DFT results

According to DFT (r2SCAN), vacancy-mediated migration of W in TaN (P6̄m2) (Ta-site substitutional–vacancy pair, vacancy also on the Ta site) (remark: this method missed its lab check) has an activation energy of diffusion at a fixed vacancy concentration of 3.58 eV.
According to DD-r2SCAN, O on N's site next to a vacancy of N in β-Si3N4 (P63/m) (in its lowest form at each charge) (remark: the supercell may bias an open shell's anisotropy; not checked against measurements) has a slope of the formation energy with tensile biaxial strain in the (001) plane (charge -1, Fermi level at the valence band top) of 145 meV/%, a slope of the formation energy with tensile strain under uniaxial stress along [100] (charge -1, Fermi level at the valence band top, minimum over orientations) of -13 meV/% and a slope of the formation energy with tensile strain under uniaxial stress along [100] (charge -1, Fermi level at the valence band top, maximum over orientations) of 131 meV/%.